Q: What does ωB97X-D3(BJ) give for the gas-phase protolysis SiI2(CH3)(N(CH3)2) + HI → SiI3N(CH3)2 + CH4?
A: The Si–C bond distance (reacting bond, first reactant) is 1.85 Å, the Mayer bond order of the reacting Si-C bond in the first reactant is 1.20, the Hirshfeld charge of Si in the first reactant is 0.32 e, the H–I interatomic distance for the bond undergoing reaction in the second reactant is 1.61 Å and the H–I Mayer bond order in the second reactant (reacting bond) is 0.99.

Task: estimate the ωB97X-D3(BJ) result for the prereaction complex for gas-phase formation of SiH(OH)3 and CH4 from SiH(CH3)(OH)2 and H2O by protonolysis (S = 0).
Answer: interatomic distance R(Si-C) for the bond cleaved during the reaction 1.85 Å, silicon-carbon bond order from Mayer analysis for the bond that the reaction breaks 1.14, interatomic distance R(H-O) for the bond cleaved during the reaction 0.97 Å, hydrogen-oxygen bond order from Mayer analysis for the bond that the reaction breaks 0.97, silicon–oxygen distance for the bond that the reaction forms 3.24 Å and Si-O Mayer bond order (bond formed by the reaction) 0.04

Task: estimate the B3LYP-D4/C-PCM result for transition state 2 in the HF-induced rupture of the Si-C bond in Si(OH)3-CH3 (cluster representing a low-k organosilicate) in water (6 further explicit waters, etchant at 1 mol/L, associative path; at this point: Si-C breaks and 3 H transfers).
Answer: interatomic distance r(Si-C) for the bond to the departing group 2.221 Å and absolute value of the imaginary frequency 1370 cm⁻¹

Task: estimate the ωB97X-D3(BJ) result for the transition state for the gas-phase protolysis reaction SiF(CH3)3 + HF → SiF2(CH3)2 + CH4 (on the singlet potential energy surface).
Answer: breaking silicon–carbon bond distance 2.11 Å, MBO(Si–C) for the breaking bond 0.67, breaking hydrogen–fluorine bond distance 1.23 Å, MBO(H–F) for the breaking bond 0.35, Si-F distance (forming bond) 2.00 Å and Mayer bond order between the bond-forming Si and F atoms 0.49

Q: What does ωB97X-D3(BJ) give for the transition state of the gas-phase reaction Ru(EtCp)(dmpd) + Si(NH2)4 → Ru(EtCp)(NH2) + Si(NH2)3(CH(C(CH2)(CH3))2) (singlet path, step 1 of 2; second reactant: a molecular model of an amino group; surface modeled: silicon nitride; dmpd: 2,4-dimethylpentadienyl) (remark: another of the model's groups binds in the highest saddle, which may lie too low)?
A: The silicon–carbon distance for the bond that the reaction forms is 2.54 Å and the Si-C Mayer bond order (bond formed by the reaction) is 0.33.

Task: estimate the ωB97X-D3(BJ) result for the transition state of the gas-phase ligand exchange Si(CH3)3(N(CH3)2) + SiCl(CH3)3 → SiCl(CH3)2(N(CH3)2) + Si(CH3)4 (step 2 of 2 on the singlet surface).
Answer: interatomic distance R(Si-C) for the bond cleaved during the reaction 2.38 Å, silicon-carbon bond order from Mayer analysis for the bond that the reaction breaks 0.43, interatomic distance R(Si-Cl) for the bond cleaved during the reaction 3.68 Å, silicon-chlorine bond order from Mayer analysis for the bond that the reaction breaks 0.04, silicon–chlorine distance for the bond that the reaction forms 2.86 Å and Si-Cl Mayer bond order (bond formed by the reaction) 0.35